Calculated properties

orthorhombic YPaW$_{2}$N$_{6}$ (Imm2) | DFT-r2SCAN | shear modulus μ 108.3 GPa | Young's modulus E 286 GPa
Gd2Zn6Ge3 (P-62m) | DFT-r2SCAN | magnetic moment per atom 0.00 μ_B/atom
monoclinic Ca$_{2}$ThHfO$_{6}$ (P2$_{1}$/c) | DFT-r2SCAN | V/N 14.2 Å3/atom
monoclinic CsCd$_{2}$AlTe$_{4}$ (P2) | DFT-r2SCAN | magnetic moment per atom 0.00 μ_B/atom
cubic Ba$_{2}$AuAs (Fm$\bar{3}$m) | DFT-PBE | heat of formation -0.98 eV/atom
tetragonal Ti$_{2}$VB$_{2}$ (P4/mbm) | DFT-PBE | heat of formation -0.64 eV/atom
Ti2VCo3 (P63/mmc) | DFT-PBEsol | D$_{calc}$ 7.27 g/cm^3 | DOS at E$_{F}$ 1.48 per eV per atom
MnSiF6 (P-31c) | r2SCAN+U | V/N 11.3 Å3/atom
Tl2ZrS3 (P21/m) | DFT-PBE | heat of formation -1.01 eV/atom
tetragonal Mn$_{3}$Zn (P4/mmm) | DFT-r2SCAN | heat of formation -0.03 eV/atom
orthorhombic CsRbKTe$_{3}$ (Amm2) | r2SCAN+rVV10 | computed electronic band gap 0.70 eV
monoclinic Gd(OH)$_{2}$Cl·H$_{2}$O (P2$_{1}$/m) | r2SCAN+rVV10 | heat of formation -1.88 eV/atom
V3Cr2B2C3 (Cmmm) | DFT-r2SCAN | heat of formation -0.54 eV/atom
SrAg4Sb2 (R-3m) | r2SCAN+rVV10 | D$_{calc}$ 7.86 g/cm^3 | energy relative to the most stable decomposition products 16 meV per atom | E$_{coh}$ per atom 3.24 eV/atom | DOS at E$_{F}$ 0.14 per eV per atom
tetragonal Li$_{2}$LuAlO$_{4}$ (I$\bar{4}$2m) | DFT-r2SCAN | magnetic moment per atom 0.00 μ_B/atom
orthorhombic Fe$_{2}$OF$_{4}$ (Ima2) | r2SCAN+U | V/N 13.9 Å3/atom